First-principles data

When an O atom (bonded to 3 In; 3.21 Å from the defect) at an O vacancy holding one H (charge -1; as H on metal; the missing O was bonded to 3 In and 1 Zn; nearest metals Zn at 1.6 Å, In at 2.0 Å, In at 2.3 Å, In at 2.5 Å and Ga at 3.6 Å) in amorphous InGaZnO4 is calculated with LAK on r2SCAN geometries (remark: such values missed their lab check; a learned potential made the glass; metals trap two of the electrons, and in HSE06 such forms are almost never as stable as charge +1), the oxygen-17 quadrupolar coupling C_Q is 4.40 MHz.
When the reaction Ta((CH3)3CN)(N(CH3)2)3(NH2)* → Ta((CH3)3CN)(HN(CH3)2)(N(CH3)2)2(NH)* on N-terminated ε-TaN(10-11) is calculated with optB88-vdW//rev-vdW-DF2 (remark: this method puts whole depositions too far uphill), the ΔrE for separately adsorbed species is -0.03 eV.
When the aqueous species Co(CH3O3S)(H2O)5⁺ (octahedral, quartet, ligand bound by 1 sulfuryl O; ligand, in any protonation state: methanesulfonate) is calculated with ωB97M-V/SMD//B3LYP-D4 with no outer waters, the ε_HOMO is -10.362 eV, the LUMO energy (may be a diffuse state) is 0.461 eV, the solvation energy ΔE_solv in implicit solvent is -368.3 kJ/mol and the molecular dipole moment referenced to the center of mass is 15.41 D.
When the initial uptake of (1-ethyl-1,4-cyclohexadiene)(ethylbenzene)ruthenium after the inhibitor ethanol (100 Pa; a layer with a one-molecule gap in each cell wherever it stays) on bare TiN(100) versus amorphous Si3N4 with 4.3 NH2 and 4.3 NH per nm² (precursor at 10 Pa) is calculated with transition-state theory on optB88-vdW//r2SCAN+rVV10 (no better than guessing on published processes) (remark: r2SCAN+rVV10 missed its lab check on sticking probabilities; first steps on ideal surfaces, not a film's selectivity; one patch of a glass that a learned potential made; the limits are for a further step that takes 1 s or no time; the slab has a lower form; this approach missed its lab check on selectivity; uptake on Si3N4 is rough; uptake on TiN(100) may be too low), the lower limit of log10(uptake rate on TiN(100) / uptake rate on Si3N4) at 150 °C is -31.8, the lower limit of log10(uptake rate on TiN(100) / uptake rate on Si3N4) at 250 °C is -25.5, the lower limit of log10(uptake rate on TiN(100) / uptake rate on Si3N4) at 350 °C is -21.2, the upper limit of log10 of the uptake rate on TiN(100) over that on Si3N4 at 150 °C is -25.2, the upper limit of log10 of the uptake rate on TiN(100) over that on Si3N4 at 250 °C is -21.6 and the upper limit of log10 of the uptake rate on TiN(100) over that on Si3N4 at 350 °C is -19.0.
We ran harmonic transition-state theory on rev-vdW-DF2 on the reaction Ru(tmm)* → Ru(CH2C(CH)CH2)* + H* on Al-terminated RuAl(100) (tmm: trimethylenemethane) (remark: this method missed its lab check on barriers; the barrier may be too low, as DFT didn't follow the whole path) and found that its log10(k1/s⁻¹), forward step, T = 200 °C is -4.0, its log10(k1/s⁻¹), forward step, T = 300 °C is -1.1, its log10(k1/s⁻¹), forward step, T = 400 °C is 0.9 and its log10 of the backward rate constant in site⁻¹ s⁻¹ at 300 °C and unit coverages is 4.6.
When the reaction [C2H3O2]* + MoF6 → F* + [C2H3O2]MoF5* at a full inhibitor layer of acetic acid (bound by AcOH → C2H3O2* + ½ H2; 5.6 per nm²), less one molecule per cell, on bare TiN(100) (1.78 nm² cell, gas at 10 Pa) is calculated with transition-state theory on rev-vdW-DF2//r2SCAN+rVV10 (remark: not checked against measurements; other bonds change too; the product can fall back, so it assumes a further step that takes 1 s; with estimated vibrations), the log10 of the net rate per site in s⁻¹ at 250 °C, ignoring competing reactions is -16.0, the log10 of the net rate per site in s⁻¹ at 400 °C, ignoring competing reactions is -12.4 and the log10 of the net rate per site in s⁻¹ at 550 °C, ignoring competing reactions is -10.2.
When O vacancy near the amorphous HfO2/amorphous InGa3Zn2O8 interface (2.6 Å into the amorphous InGa3Zn2O8 from interface 2, at a site bonded to 1 Ga + 1 In + 1 Zn) is calculated with HSE06 (remark: one site in one model; one charge is only metastable; the glass itself may hold the carrier; not converged with the cell's size; a lower structure may be missing; this method missed its lab check; includes rebonding), the vertical trap level ET − EV(a-InGa3Zn2O8) for charge +1 → +2 is 1.87 eV, the relaxation energy after the vertical transition from charge +1 to +2 is 1.72 eV and the total mass-weighted displacement, +2/+1 is 17.7 amu^½ Å.
When a slab model of the tetragonal ZrO2 (100) surface (P42/nmc, free-standing, 7 cation layers) (indexed on a 3.6 × 3.6 × 5.2 Å cell, bare) is calculated with r2SCAN+rVV10 (remark: not checked against measurements), the surface stress component parallel to the 5.20 Å lattice vector (positive = tensile) is -1.83 N/m, the surface stress perpendicular to the 5.20 Å cell edge (tensile positive) is 6.80 N/m and the absolute off-diagonal component of the surface stress tensor, with one axis along the 5.20 Å cell edge is 0.04 N/m.
When SiBrI3 adsorbed on Si-terminated tetragonal MoSi2(112) is calculated with rev-vdW-DF2 (remark: this method missed its lab check on binding energies), the adsorption free energy in the harmonic approximation at 200 °C and 10 Pa is 0.51 eV, the adsorption free energy in the harmonic approximation at 300 °C and 10 Pa is 0.77 eV and the adsorption free energy in the harmonic approximation at 400 °C and 10 Pa is 1.04 eV.
When NF3 over fluorinated rutile TiO2(110) bearing F at 5.2 nm⁻² in terminal and 5.2 nm⁻² in bridging sites (coverage 0.87 per nm², intact) is calculated with r2SCAN+rVV10 (remark: not checked against measurements; depends on the slab's thickness; the surface is metastable, as it has a lower form), the adsorbate binding energy Eb (more negative = stronger binding) is -0.22 eV.
When wurtzite ZnS, 180° domain wall, (11-20) wall plane (the armchair inversion boundary) is calculated with r2SCAN+rVV10 (remark: this method missed its lab check), the expansion perpendicular to the domain wall is 9 pm.
When an isolated Nb⁰–Bi⁰ atom pair (lowest electronic state found, classical scattering by the repulsive part of the potential, Nb striking Bi at rest, by laboratory energy) is calculated with scalar-relativistic r2SCAN (remark: not checked against measurements), the elastic stopping cross section at 144 eV is 364 eV Å², the elastic stopping cross section at 433 eV is 690 eV Å², the elastic stopping cross section at 1445 eV is 1300 eV Å² and the elastic stopping cross section at 4334 eV is 2160 eV Å².
We ran r2SCAN molecular dynamics on one impact of a neutral 4 eV Xe atom on bare Pt(111) (incident at 45° from the normal, on a line that passes 0.44 Å from Pt at the top and 1.89 Å from Pt at the top, slab at 0 K) (remark: not checked against measurements; one trajectory, not a mean) and found that its final translational energy E_f of scattered Xe is 2.48 eV, its fraction of incident energy retained by the reflected Xe is 61.9 %, its exit angle of the scattered Xe from the surface normal is 52 ° and its scattering angle of reflected Xe relative to the incident direction is 83 °.
We ran r2SCAN+rVV10 on P42/nmc ZrO2 containing 6.25 cation% Al, compensating O vacancies on 1.56% and further uncompensated O vacancies on 3.12% of the O sites (stress-free, one quasi-random Zr30Al2O61 cell) and found that its V/N_cation is 33.03 Å3.
When carbon replacing arsenic (C(As)) in GaAs (charge -1, atom: As with 4 Ga at 2.45 to 2.52 Å, 3.9 Å from the defect) is calculated with PBEsol ΔSCF on r2SCAN geometries (remark: such values missed their lab check; one k-point can split like atoms by about 0.3 eV), the As 3d BE shift vs. pristine crystal is -0.27 eV.
We ran ωB97M-V//r2SCAN+rVV10 on HfCl4 adsorbed on NH2/OH/NH-terminated amorphous Si2N2O (1.7, 3.4 and 3.4 groups/nm², respectively) (1.18 nm² cell) (remark: not checked against measurements; includes a surface proton's move; one patch of a glass that a learned potential made; the slab has a lower form) and found that its molecular ΔE_ads (negative for binding) is -1.93 eV.